Simulation summary

Compound	Symmetry	System	Theory	Remark	¹⁷⁷Hf principal hyperfine coupling constant (smallest in magnitude) [MHz]	¹⁷⁷Hf A-tensor eigenvalue of intermediate magnitude [MHz]	Largest-magnitude principal value of the ¹⁷⁷Hf hyperfine tensor [MHz]
HfO2	Pca21	C on O's site next to a vacancy of O, charge +3, spin 1/2, on the O site with 3 Hf at a mean 2.10 Å and the O site with 4 Hf at a mean 2.18 Å, about C1 symmetry, nucleus: Hf with 6 O at 2.02 to 2.18 Å, 2.99 Å from the atom with the most spin	hybrid DFT (HSE06)	the electron may be partly the host's own; the isotropic part lacks core polarization	9.09	9.39	17.0